Simulation summary

crystal, space group, system, functional, Bader charge of the Cl atom in charge state +1 [e], Bader charge of the Cl atom in charge state -1 [e]
ordered Ga₀.₅Al₀.₅Sb, "P4̄m2, no. 115", "interstitial Cl atom, ordered alloy", r2SCAN+rVV10, -0.80, -0.97